| crystal | symmetry | functional | remark | result |
|---|---|---|---|---|
| patrónite (vanadium tetrasulfide) | - | r2SCAN+rVV10 | - | average Bader charge of V 1.50 e; average Bader charge of S -0.37 e |
| Sr₅Ga₆ | Cmmm | DFT (r2SCAN) | - | imaginary part of the interband dielectric function at 3 eV 8.5; imaginary part of the interband dielectric function at 5 eV 5.4 |
| Rb₂PbBr₄ | Pbam | r2SCAN+SOC | - | r2SCAN gap with SOC 2.71 eV |
| C₁₆H₁₂O | P1̄ | r2SCAN+rVV10 | - | C44 2.5 GPa; C55 6.2 GPa; C66 7.0 GPa; C14 0.9 GPa; C15 0.4 GPa; C16 -0.3 GPa |
| Ca₂CuGe₂Si | Fmmm | DFT (r2SCAN) | - | closest Cu–Si contact distance 2.26 Å; closest Cu–Ge contact distance 2.34 Å; closest Ca–Ge contact distance 3.18 Å; closest Ca–Si contact distance 3.19 Å |
| Ca₂Mg₃Pt₂Ga | Cm | DFT (r2SCAN) | - | Ca 3d PDOS at E_F (states/eV/Ca atom) 0.48; Pt 5d PDOS at E_F (states/eV/Pt atom) 0.19; Ga 4s PDOS at E_F (states/eV/Ga atom) 0.054; Ga 4p PDOS at E_F (states/eV/Ga atom) 0.84 |
| Cs₂SiSe₄ | C2/m | r2SCAN+SOC | - | spin splitting ΔE_VB 0.00 meV; spin-splitting parameter α of the valence band 0.00 eV Å; spin splitting Δ_CB 0.00 meV; k-linear conduction-band spin-splitting coefficient 0.00 eV Å |
| Ag₂NbVS₄ | P6̄m2 | DFT (r2SCAN) | - | mean Bader atomic volume of silver 22.0 Å³; mean Bader atomic volume of niobium 13.0 Å³; mean Bader atomic volume of vanadium 9.5 Å³; mean Bader atomic volume of sulfur 20.3 Å³ |
| NaAgZrSe₃ | P2₁/m | r2SCAN shifted to the HSE06 gap | - | calculated energy difference ΔE (absorption onset minus band gap) 0.58 eV; lowest photon energy with direct absorption coefficient α_dir ≥ 10 μm⁻¹ 2.15 eV; direct-transition absorption coefficient α(589 nm) 9.1 per μm; theoretical maximum power conversion efficiency of a 0.5 μm thick solar cell from direct absorption 18.4 % |
| SrYZn₂ | P4/mmm | DFT (r2SCAN) | - | yttrium 4d occupation number per atom 2.6; centre of gravity of the occupied Y 4d states with respect to the Fermi energy -1.55 eV; zinc 3d occupation number per atom 10; centre of gravity of the occupied Zn 3d states with respect to the Fermi energy -7.27 eV |
| Li₆CdPb | R3̄m | DFT (r2SCAN) | - | ΔE_f -0.3 eV atom⁻¹ |
| Ag₅Au₄Sb | P1̄ | DFT (r2SCAN) | - | C44 28.8 GPa; C55 25.5 GPa; C66 19.0 GPa; C14 7.3 GPa; C15 5.9 GPa; C16 -4.5 GPa |
| Zr₂Co₃Zn | R3̄m | DFT (r2SCAN) | - | L* 80; CIELAB a* 0.00; CIELAB yellow-blue coordinate b* 1; CIELAB chroma 1 |
| Nb₃SCl₇ | P3m1 | hybrid DFT (HSE06) | - | calculated energy gap 1.7 eV |
| LaCuZr2N4 | Cmcm | DFT (r2SCAN) | - | electron effective mass m* 0.90 mₑ |
| Zr2Au3Zn3 | R3m | DFT (r2SCAN) | - | atomic volume 17 Å³/atom |
| CsRb₂AcF₆ | C2/m | DFT (r2SCAN) | - | electron density-of-states effective mass 0.54 mₑ; effective density of states in the conduction band at 300 K 1e+19 cm⁻³; E_CB2 − E_CB1 2.06 eV; hole eff. mass 7.4 mₑ; density of states effective mass of holes 7.4 mₑ; valence-band effective DOS at 300 K 5.1e+20 cm⁻³ |
| BaSrCu₂ | P6̄m2 | r2SCAN+rVV10 | metallic, and in good metals electrons carry most of the heat | Pugh's ratio B/G 2.37; compressional wave velocity 2.78 km/s; v_t 1.45 km/s; mean acoustic wave velocity 1.62 km/s; θ_D 151 K; theoretical minimum κ_L 0.31 W/(m K) |
| CoCuGe | P4/nmm | DFT (r2SCAN) | - | 400–700 nm absorption cross section per volume of a sphere in water in the small-particle limit 16 μm²/μm³; 700–1350 nm absorption cross section per volume of a sphere in water in the small-particle limit 3.8 μm²/μm³ |
| Pb₂ThF₈ | C2/m | r2SCAN+SOC | - | r2SCAN gap with SOC 5.18 eV |
| YbPdSn | P-62m | DFT (r2SCAN) | - | reflectivity (450 nm) 49 %; reflectivity (550 nm) 51 %; reflectivity (633 nm) 54 %; reflectivity (650 nm) 53 % |
| Ru2HfAl | P4/mmm | DFT (r2SCAN) | - | bare Drude plasma energy 5.27 eV; lowest principal unscreened plasma frequency 5.12 eV; lowest bulk plasmon energy 21.61 eV; absorptance averaged over the solar spectrum in the opaque limit 49 %; T_lum (film thickness 10 nm) 26 %; spectral width of the hyperbolic regime 0.00 eV |
| AgZr(BO3)2 | C2/c | hybrid DFT (HSE06) | - | calculated min. direct gap 1.87 eV |
| Sr₂Ca₂Cu₃GaO₉ | Ima2 | DFT (r2SCAN) | - | average Bader charge of Sr 1.61 e; average Bader charge of Ca 1.58 e; average Bader charge of Cu 1.12 e; average Bader charge of Ga 1.84 e; average Bader charge of O -1.28 e |